Calculated properties

## rhombohedral Mo3S3I (R-3, rhombohedral)
r²SCAN results
DOS within ~0.4 eV of EF: 0.571 states/eV per atom

## orthorhombic Zn5Ni2La(010) slab (Immm, orthorhombic), 10.8 Å film
PET-OMat-S (machine-learned potential) results
surface energy per unit area: 1.03 J/m2

## hexagonal Fe3Sc2Si(10-10) slab (P63/mmc, hexagonal), 12.7 Å film
r²SCAN results
remark: doubtful
surface energy per unit area: 1.95 J/m2

## trigonal ordered InTe0.5Se0.5 (P-3m1, trigonal), freestanding sheet, 1 layer
HSE12s results
remark: doubtful
electron affinity (EA): 3.95 eV

## monoclinic Cu3Pd7 (C2/m, monoclinic), neutral Pd vacancy defect (site 2 of 4), 30-atom cell, Pd-rich
LDA results
remark: doubtful: it includes the strain energy of another functional's geometry
defect formation enthalpy ΔHf: 2.01 eV

## SnPd5Se2, Mn incorporated on the Pd sublattice (10-fold site) in a sheet, 1 in 20
BEEF-vdW results
remark: doubtful
WF: 5.04 eV

## tetragonal AuYO(100) slab (P4/nmm, tetragonal), 7.6 Å film
HISS+SOC results
electron affinity (EA): 3.26 eV

## La2BiTe (R-3m), Se substituting for Te, 1 in 7
r²SCAN results
DOS within ~0.4 eV of EF: 0.473 states/eV per atom

## rhombohedral Au3Ni3Te8 (R-3m, rhombohedral), Bi incorporated on the Au sublattice (6-fold site), 1 in 6
PBEsol results
DOS within ~0.4 eV of EF: 0.605 states/eV per atom

## monoclinic SnGe2Te3 (Cm, monoclinic), neutral Te vacancy defect (site 4 of 6), 36-atom cell, from the pure elements
HSE06 results
remark: doubtful: it includes the strain energy of another functional's geometry
defect formation enthalpy ΔHf: 2.63 eV

## monoclinic Ag3Zn2 (C2/m, monoclinic)
MACE-MPA-0 (machine-learned potential) results
mean atomic volume: 16.6 Å3/atom

## cubic SnNi2Ti(110) slab (Fm-3m, cubic), 4.3 Å film
WC results
remark: doubtful: it includes the strain energy of another functional's geometry
surface energy per unit area: 1.77 J/m2

## B8 aluminium phosphide, N incorporated on the P sublattice, 1 in 24
PBEsol results
remark: doubtful: two programs disagree under PBEsol
substitution energy: -0.06 eV

## HfTiMoNi (F-43m), (110) surface, 4.4 Å film
r²SCAN results
surface energy per unit area: 2.11 J/m2

## trigonal Ag2Pt7(0001) slab (P-31m, trigonal), 6.9 Å film
rev-vdW-DF2 results
remark: doubtful
DOS within ~0.2 eV of EF: 1.430 states/eV per atom

## Heusler HfCu2Al (Fm-3m), neutral Al vacancy, 32-atom cell
r²SCAN results
DOS within ~0.4 eV of EF: 0.301 states/eV per atom

## rhombohedral TlHoS2 (R-3m, rhombohedral)
r²SCAN results
remark: not the ground state
maximum site-projected spin moment: 3.923 Bohr magnetons

## monoclinic Mg2Ge2PSb2As (C2, monoclinic)
PET-OMat-S (machine-learned potential) results
compression modulus: 45 GPa

## orthorhombic iridium monoboride(100) slab (Cmcm, orthorhombic), 4.0 Å film
r²SCAN results
average nearest-neighbor distance: 2.064 Å
slab thickness between the outermost nuclei: 1.934 Å
shortest interatomic contact: 2.064 Å

## orthorhombic HgCu2GeS2Te2 (Fmm2, orthorhombic)
PBEsol results
lattice constant a: 8.190 Å
b-axis lattice constant: 8.220 Å
unit cell dimension c: 11.19 Å
mass per unit volume: 6.347 g/cm^3
average nearest-neighbor distance: 2.401 Å
shortest interatomic contact: 2.289 Å

## Sr2Pd2Ga (Immm), (100) surface, 8.6 Å film
LDA+SOC results
WF: 3.00 eV

## tetragonal Pd4Ti (I4/m, tetragonal)
PET-OMAD-S (machine-learned potential) results
mean atomic volume: 14.6 Å3/atom

## copper aluminum telluride, neutral Cu vacancy defect in a sheet, 36-atom cell
LDA results
remark: doubtful
WF: 4.81 eV

## tetragonal TiLaNaO4(100) slab (P4/nmm, tetragonal), 3.7 Å film
r2SCAN+D3(BJ) results
E_vac − E_VBM: 5.93 eV